orthorhombic ordered MgZn0.5Cd1.5Hf (Fmmm)
functional: PET-OMat-S (machine-learned potential)
isotropic aggregate V_S: 1.959 km s⁻¹
θ_D from elastic constants: 238.7 K

Ag8In (I4/mmm), (100) surface, 13.0 Å film
functional: PBEsol
surface formation energy: 1.13 J/m^2

monoclinic C3Hf8N2 (C2/m), B(C) (site 2 of 2), 1 in 6
functional: r2SCAN+D3(BJ)+SOC
remark: doubtful: it includes the strain energy of another functional's geometry
substitutional energy: 1.01 eV

tetragonal Ag5BiMg4 (P4/mmm)
functional: r2SCAN+rVV10
remark: doubtful
DOS within ~0.4 eV of E_F: 0.252 states/eV per atom

tetragonal BiCoLa3(100) slab (I4/mcm), 11.2 Å film
functional: MACE-MPA-0 (machine-learned potential)
remark: doubtful
surface formation energy: 0.68 J/m^2

monoclinic Hf2Se10Sn2Ta (C2/m), freestanding sheet, 2 layers
functional: rVV10
remark: doubtful: the cells may differ in a second way, such as a distortion that only some of them made, so their differences needn't come from the stated change
DOS within ~0.2 eV of E_F: 0.141 states/eV per atom

cubic H6PdRb2 (Fm-3m), Rb(i)^{×}, 36-atom cell, from the pure elements
functional: HSE06
remark: doubtful: it includes the strain energy of another functional's geometry
formation energy E_f: 0.98 eV

monoclinic Ba2O2S2Si(010) slab (P21/m), 12.1 Å film
functional: r²SCAN
calculated band gap: 3.71 eV